{"formula": "HfTi2SnC4", "sg": "P3m1", "xc": "BEEF-vdW", "remark": "doubtful", "m_h* (harmonic average over directions) [m_0]": 0.794}
{"formula": "BiAsSeTe2", "sg": "P2/m", "xc": "HSE06+D3(BJ)", "m_h* (harmonic average over directions) [m_0]": 0.091}
{"formula": "AuPS2", "sg": "#6", "xc": "r2SCAN+D4", "m_h* (harmonic average over directions) [m_0]": 0.823}
{"formula": "SrCa5Ga4As8", "sg": "C2", "xc": "HISS", "m_h* (harmonic average over directions) [m_0]": 0.253, "ΔH_mix relative to Ca3Ga2As4 (C2/c) and Sr3Ga2As4 (C2/c) [meV/atom]": 14.16}
{"formula": "ScIn2AlN4", "sg": "I-4", "xc": "DFT-LDA", "m_h* (harmonic average over directions) [m_0]": 3.452}
{"formula": "In2GaAlP3Sb", "sg": "Cm", "xc": "SG4", "remark": "doubtful: the gap is so narrow that the bands may be inverted", "m_h* (harmonic average over directions) [m_0]": 0.119}
{"formula": "Zn2Hg2SSeTe2", "sg": "Cmm2", "xc": "TASK", "m_h* (harmonic average over directions) [m_0]": 0.177}
{"formula": "Cs4Li4PoTe3", "sg": "#107", "xc": "r2SCAN+rVV10", "m_h* (harmonic average over directions) [m_0]": 0.748}